First-principles data

Calculations on Ir lattice sites left vacant at random in IrAl (space group Pm$\bar{3}$m, #221) (concentration 12% on the iridium sublattice, 6.1 per 100 sites overall) with DFT-PBEsol yield a shortest distance from Ir to the nearest Ir of 2.88 Å, a shortest distance from Ir to the nearest Al of 2.50 Å and a shortest distance from Al to the nearest Al of 2.68 Å. Calculations on an antiparallel bilayer of PtS2 in AbC CbA stacking (at -2% biaxial strain, sites lettered from the bottom, anions in capitals) with rev-vdW-DF2 (remark: not checked against measurements; sensitive to the choice of valence shells) yield an energy relative to AbC AcB stacking of 93.77 meV per unit cell and an interlayer spacing between the facing atomic planes of 3.665 Å.